Simulation summary

An O atom (bonded to 2 In and 1 Zn at 1.92 to 2.13 Å) in amorphous InGaZnO4 of low density (4.75 g/cm³) (defect-free, quenched sample 7) was studied in r²SCAN (remark: such values missed their lab check; a learned potential made the glass), where its nuclear quadrupole coupling constant C_Q of ¹⁷O equals -5.12 MHz and its quadrupolar asymmetry equals 0.89.